Calculated properties

| Formula | Symmetry | Method | Remark | Energy of formation [eV per atom] |
|---|---|---|---|---|
| CrTiCoSi | F-43m, cubic | DFT-PBEsol | - | -0.47 |
| Ta2Mo3 | I4/mmm | DFT-PBEsol | - | -0.19 |
| Ag2HgGeTe4 | I-42m, tetragonal | DFT (LDA) | doubtful: it includes the strain energy of another functional's geometry | -0.03 |
| CuPdNi2Ge2 | P4mm, tetragonal | DFT-PBEsol | - | -0.28 |
| Au2CaSnSe2Te2 | C2, monoclinic | DFT-PBEsol | doubtful: the cells may differ in a second way, such as a distortion that only some of them made, so their differences needn't come from the stated change | -0.47 |
| Be4Br6ICl | P1, triclinic | DFT (LDA) | - | -1.28 |
| MgCuPd2 | P4/mmm | PET-OMat-S (machine-learned potential) | - | -0.48 |
| InGa2Al2As5 | I-4m2, tetragonal | PET-OMat-S (machine-learned potential) | - | -0.36 |
| K2CdSiS4 | I-42m | BEEF-vdW | - | -1.05 |
| FrRuF6 | R-3m, rhombohedral | DFT-PBEsol | - | -2.14 |
| MgAu2SiSSe3 | Cm, monoclinic | SCAN+rVV10 | - | -0.47 |
| La3YIn2Se3S3 | Cm, monoclinic | DFT-PBEsol | - | -1.55 |
| YNbAl4 | F-43m, cubic | DFT-HSE06 | - | -0.45 |
| Zn2SbTe | P-6m2, hexagonal | DFT-r2SCAN | - | 0.00 |
| NaAg4Br5 | I4/mmm, tetragonal | DFT-PBEsol | - | -0.63 |
| RuNiCuGa | F-43m, cubic | rVV10 | - | -0.06 |